DFT results

Task: estimate the r2SCAN+rVV10 with HSE06 band edges result for an indium atom occupying a cadmium lattice site (In_Cd) in tetragonal Cd4BeSe5 [No. 82] (at the allowed chemical potentials that minimize its formation energy).
Answer: formation energy with Fermi level at valence band top (charge +1) -1.24 eV, formation energy with Fermi level at valence band top (charge 0) 0.71 eV and formation energy with Fermi level at valence band top (charge -1) 3.29 eV

Q: What does r2SCAN with HSE06 band edges give for a vacancy on the tellurium sublattice (V_Te) in monoclinic Te2O5 [No. 4] (2a site (0.14, 0, 0.38), in equilibrium with the host's decomposition products) (remark: further charges may be stable)?
A: The formation energy with Fermi level at valence band top (charge +2) is 1.94 eV, the formation energy with Fermi level at valence band top (charge +1) is 3.43 eV, the formation energy with Fermi level at valence band top (charge 0) is 5.15 eV, the formation energy with Fermi level at valence band top (charge -1) is 7.39 eV and the formation energy with Fermi level at valence band top (charge -2) is 9.31 eV.

Q: What does r2SCAN with HSE06 band edges give for the zirconium self-interstitial (Zr_i) in tetragonal Ba4Zr3O10 [No. 139] (at the allowed chemical potentials that minimize its formation energy)?
A: The formation energy with Fermi level at valence band top (charge +4) is -9.98 eV and the formation energy with Fermi level at valence band top (charge +3) is -5.84 eV.

Q: What does r2SCAN with HSE06 band edges give for hydrogen at an interstitial site (H_i) in orthorhombic BaTi4O9 [No. 59] (at the allowed chemical potentials that minimize its formation energy)?
A: The formation energy with Fermi level at valence band top (charge +1) is -2.30 eV, the formation energy with Fermi level at valence band top (charge 0) is 1.56 eV and the formation energy with Fermi level at valence band top (charge -1) is 5.56 eV.

Q: What does r2SCAN with HSE06 band edges give for Ge vacancy in ZrGeO4 [I41/a] (in the growth that favours it most)?
A: The formation energy with Fermi level at valence band top (charge +2) is 3.21 eV, the formation energy with Fermi level at valence band top (charge +1) is 4.60 eV, the formation energy with Fermi level at valence band top (charge 0) is 6.54 eV, the formation energy with Fermi level at valence band top (charge -1) is 8.58 eV, the formation energy with Fermi level at valence band top (charge -2) is 10.88 eV and the formation energy with Fermi level at valence band top (charge -3) is 13.54 eV.

Q: What does r2SCAN with HSE06 band edges give for antisite nitrogen on the aluminum sublattice (N_Al) in monoclinic ordered Sc0.125Al0.875N [No. 8] (lattice site 2a (0.51 0 0.01), growth environment most favourable for its incorporation)?
A: The formation energy with Fermi level at valence band top (charge +2) is 4.67 eV, the formation energy with Fermi level at valence band top (charge +1) is 6.10 eV, the formation energy with Fermi level at valence band top (charge 0) is 7.46 eV, the formation energy with Fermi level at valence band top (charge -1) is 10.21 eV, the formation energy with Fermi level at valence band top (charge -3) is 18.16 eV and the formation energy with Fermi level at valence band top (charge -4) is 23.22 eV.

Q: What does r2SCAN+rVV10 with HSE06 band edges give for a vacancy on the cadmium sublattice (V_Cd) in wurtzite CdTe [No. 186] (at the allowed chemical potentials that minimize its formation energy) (remark: further charges may be stable)?
A: The formation energy with Fermi level at valence band top (charge +2) is 1.76 eV, the formation energy with Fermi level at valence band top (charge 0) is 1.88 eV, the formation energy with Fermi level at valence band top (charge -1) is 2.04 eV and the formation energy with Fermi level at valence band top (charge -2) is 2.72 eV.

Q: What does r2SCAN+rVV10 with HSE06 band edges give for a silicon atom occupying a gallium lattice site (Si_Ga) in monoclinic CuGaTeSe [No. 9] (at the allowed chemical potentials that minimize its formation energy) (remark: further charges may be stable)?
A: The formation energy with Fermi level at valence band top (charge +1) is 0.13 eV, the formation energy with Fermi level at valence band top (charge 0) is 1.37 eV and the formation energy with Fermi level at valence band top (charge -1) is 2.52 eV.